First-principles data

Crystal; Space group; Method; Remark; Formation energy per atom [eV per atom]; lab value
CdKNaS₄Sn; I-4; PET-MAD-S 1.6 (machine-learned potential); -; -1.03; -
SSe₂Zn₃; Cc; PBEsol; -; -0.72; -
MgMoO₆RaSr; F-43m; r2SCAN+D3(BJ); -; -2.88; -
Cr₅Ta₃; P4/mmm; PBEsol; -; 0.01; -
Ca₅OSe₄; I-4m2; PBEsol; -; -1.95; -
Ga₄LaMg₂Ni₄Y; C2/m; HSE06; -; -0.51; -
ZrSn3S7Se; R3m; LDA; doubtful: it includes the strain energy of another functional's geometry; -0.77; -
ordered ScW₀.₅Mo₀.₅; P4mm; r2SCAN-L; doubtful: it includes the strain energy of another functional's geometry; 0.05; -
Pb3SnSeTe3; P4/mmm; OFR2; -; -0.44; -
barium monotelluride; P6₃/mmc; WC; doubtful: it includes the strain energy of another functional's geometry; -1.71; BaTe (Fm-3m): formation enthalpy -269.6 kJ/mol
tetragonal zircon bismuth orthovanadate; I4₁/amd; rSCAN; doubtful: it includes the strain energy of another functional's geometry; -2.17; -
Al₄BaO₈Sr; P1; PBEsol; -; -3.07; -
AuInPd2; P4/mmm; rSCAN; doubtful: it includes the strain energy of another functional's geometry; -0.42; -
Au₂RhSc₃; P4/mmm; LDA; doubtful: it includes the strain energy of another functional's geometry; -0.87; -
Re2FeSn3; Cmmm; PBEsol; -; 0.24; -
CuPPd; P4/nmm; PBEsol; -; -0.21; -